Simulation summary

* monoclinic Sr$_{3}$HgV$_{12}$O$_{32}$ in #12: r2SCAN+U average volume per atom 14 A^3/atom
* triclinic SrSi$_{2}$B$_{2}$O$_{8}$ in #2: r2SCAN+rVV10 density 4.14 g/cm3, energy relative to competing phases 135 meV atom⁻¹, cohesive energy 6.49 eV per atom
* tetragonal YAgTe$_{2}$ in #113: HSE computed direct band gap 1.49 eV, computed E$_{g}$ (with SOC) 1.38 eV
* monoclinic Ba$_{2}$CoTeO$_{6}$ in #12: r2SCAN+U maximum local magnetic moment 2.64 μB, net magnetization 0.00 T, lowest energy among non-FM spin configurations, referenced to FM -10 meV per magnetic atom
* pyrochlore Mn$_{2}$In$_{2}$O$_{7}$: HSE net magnetic moment μ 0.5 μ_B/atom
* Mg2GeO4 in Fd-3m, (100) surface: G0W0 from r2SCAN, with the vacuum from r2SCAN E$_{vac}$ − E$_{CBM}$ (G0W0, most stable face) 4.37 eV, IP (G0W0, most stable surface) 10.93 eV
* zircon lutetium orthovanadate, (100) face: r²SCAN ionization potential (IP) 7.7 eV
* tetragonal Cu$_{2}$InBSe$_{4}$ in #82: G0W0 from r2SCAN, before the exciton computed QP gap E$_{g}$ (G₀W₀, no e–h interaction) 1.29 eV
* cubic La$_{3}$MgN in #221, (211) face: r2SCAN+rVV10 work function Φ 2.6 eV
* monoclinic Ca$_{2}$Ni$_{3}$O$_{8}$ in #12: r²SCAN average volume per atom 11 A^3/atom
* Pd5Ga2 in Pnma, no spin: r²SCAN density 10.87 g/cm3, cohesive energy 4.30 eV per atom, density of states at the Fermi energy 0.303 per eV per atom
* monoclinic Sc$_{2}$Se$_{2}$S in #12: r2SCAN+rVV10 bulk modulus K 58 GPa
* CuPt-type In$_{0.5}$Ga$_{0.5}$P: r²SCAN formation energy of the most stable exchange antisite pair -0.29 eV
* rhombohedral NaLuS$_{2}$ (sodium lutetium sulfide) in #166: r2SCAN+rVV10 bulk modulus K 55 GPa
* monoclinic BaCu$_{3}$Si$_{2}$ in #12, (001) face: r²SCAN surface energy 0.6 J/m2
* Mg3SeS2 in P-3m1: r²SCAN formation enthalpy -1.6 eV per atom